Zr3In2Ga in P4/mmm | PET-OMat-S (machine-learned potential) | Hill-averaged shear modulus GH: 44.68 GPa | VRH Young's modulus: 115.7 GPa | single-crystal elastic constant C11: 150.7 GPa | single-crystal elastic constant C12: 56.45 GPa | single-crystal elastic constant C13: 71.71 GPa | single-crystal elastic constant C33: 145.8 GPa
W2STe3 in P-3m1 | rVV10 | Hill-averaged shear modulus GH: 29.94 GPa | VRH Young's modulus: 73.40 GPa | single-crystal elastic constant C11: 142.8 GPa | single-crystal elastic constant C12: 28.47 GPa | single-crystal elastic constant C13: 13.90 GPa | single-crystal elastic constant C33: 52.85 GPa
Ca₂Sn₂SiP in P4mm | PET-MAD-S 1.6 (machine-learned potential) | Hill-averaged shear modulus GH: 20.12 GPa | VRH Young's modulus: 51.92 GPa | single-crystal elastic constant C11: 61.48 GPa | single-crystal elastic constant C12: 51.29 GPa | single-crystal elastic constant C13: 14.60 GPa | single-crystal elastic constant C33: 88.00 GPa
CaCuAl in P6̄2m | PET-OMat-S (machine-learned potential) | Hill-averaged shear modulus GH: 29.77 GPa | VRH Young's modulus: 75.73 GPa | single-crystal elastic constant C11: 86.89 GPa | single-crystal elastic constant C12: 32.59 GPa | single-crystal elastic constant C13: 43.47 GPa | single-crystal elastic constant C33: 85.69 GPa
Al₃P₂As in I4̄m2 | GFN1-xTB (tight binding) | Hill-averaged shear modulus GH: 34.81 GPa | VRH Young's modulus: 89.41 GPa | single-crystal elastic constant C11: 123.9 GPa | single-crystal elastic constant C12: 29.94 GPa | single-crystal elastic constant C13: 53.88 GPa | single-crystal elastic constant C33: 98.95 GPa
Sn₃PbS₂Se₂ in C2/m | PBEsol | Hill-averaged shear modulus GH: 31.93 GPa | VRH Young's modulus: 80.84 GPa | maximum phonon frequency at Γ (simulation cell): 201.8 cm^-1 | alloy formation enthalpy from the C2/m parent compounds Pb₂SSe and Sn₂SSe: 2.069 meV per atom | Poisson's ratio νH in the Hill approximation: 0.266 | polycrystalline longitudinal elastic wave velocity vl: 3.956 km/s
Fe₄Si₃Ge in Im3̄m | PBEsol | Hill-averaged shear modulus GH: 102.0 GPa | VRH Young's modulus: 268.8 GPa | maximum phonon frequency at Γ (simulation cell): 379.3 cm^-1 | alloy formation enthalpy from the Pm3̄m parent compounds FeSi and FeGe: 30.30 meV per atom | Poisson's ratio νH in the Hill approximation: 0.318 | polycrystalline longitudinal elastic wave velocity vl: 7.147 km/s
Y₂Ga₃Al₃ in Pmmm | MACE-MPA-0 (machine-learned potential) | Hill-averaged shear modulus GH: 49.38 GPa | VRH Young's modulus: 118.5 GPa | Poisson's ratio νH in the Hill approximation: 0.200 | polycrystalline longitudinal elastic wave velocity vl: 5.128 km/s | polycrystalline transverse sound velocity: 3.141 km/s | ΘD (elastic): 384.2 K
CaC₂N₂SeS in P1̄ | MACE-MPA-0+D3(BJ) (machine-learned potential) | Hill-averaged shear modulus GH: 8.56 GPa | VRH Young's modulus: 22.68 GPa | maximum phonon frequency at Γ (simulation cell): 2058 cm^-1 | Poisson's ratio νH in the Hill approximation: 0.325 | polycrystalline longitudinal elastic wave velocity vl: 3.587 km/s | polycrystalline transverse sound velocity: 1.827 km/s
Na₂AgPO₄ in I4̄2m | MACE-MPA-0 (machine-learned potential) | Hill-averaged shear modulus GH: 17.72 GPa | VRH Young's modulus: 48.37 GPa | single-crystal elastic constant C11: 88.66 GPa | single-crystal elastic constant C12: 52.74 GPa | single-crystal elastic constant C13: 46.21 GPa | single-crystal elastic constant C33: 73.24 GPa
In₆Bi₃Te₂Se in C2/m | PET-MAD-S 1.6 (machine-learned potential) | Hill-averaged shear modulus GH: 24.00 GPa | VRH Young's modulus: 61.90 GPa | maximum phonon frequency at Γ (simulation cell): 128.0 cm^-1 | Poisson's ratio νH in the Hill approximation: 0.289 | polycrystalline longitudinal elastic wave velocity vl: 3.233 km/s | polycrystalline transverse sound velocity: 1.760 km/s
LaBiInS₄Cl in Cm | MACE-MPA-0+D3(BJ) (machine-learned potential) | Hill-averaged shear modulus GH: 30.64 GPa | VRH Young's modulus: 77.74 GPa | maximum phonon frequency at Γ (simulation cell): 290.4 cm^-1 | Poisson's ratio νH in the Hill approximation: 0.269 | polycrystalline longitudinal elastic wave velocity vl: 4.123 km/s | polycrystalline transverse sound velocity: 2.319 km/s
GaAsSiSe in P3m1 | SevenNet-l3i5+D3(BJ) (machine-learned potential) | Hill-averaged shear modulus GH: 19.21 GPa | VRH Young's modulus: 49.44 GPa | single-crystal elastic constant C11: 104.7 GPa | single-crystal elastic constant C12: 43.82 GPa | single-crystal elastic constant C13: 19.23 GPa | single-crystal elastic constant C33: 35.69 GPa
HfZrAu₈ in P4/m | PET-OMat-S (machine-learned potential) | Hill-averaged shear modulus GH: 35.80 GPa | VRH Young's modulus: 99.22 GPa | single-crystal elastic constant C11: 174.3 GPa | single-crystal elastic constant C12: 126.5 GPa | single-crystal elastic constant C13: 131.2 GPa | single-crystal elastic constant C33: 177.4 GPa
KNaSnPbBr₆ in R3 | PET-OMat-S (machine-learned potential) | Hill-averaged shear modulus GH: 4.63 GPa | VRH Young's modulus: 12.73 GPa | single-crystal elastic constant C11: 21.82 GPa | single-crystal elastic constant C12: 14.08 GPa | single-crystal elastic constant C13: 14.26 GPa | single-crystal elastic constant C33: 21.87 GPa
HfNbMo2N4 in P2/m | PET-MAD-S 1.6 (machine-learned potential) | Hill-averaged shear modulus GH: 180.9 GPa | VRH Young's modulus: 445.8 GPa | Poisson's ratio νH in the Hill approximation: 0.232 | polycrystalline longitudinal elastic wave velocity vl: 7.170 km/s | polycrystalline transverse sound velocity: 4.234 km/s | ΘD (elastic): 634.1 K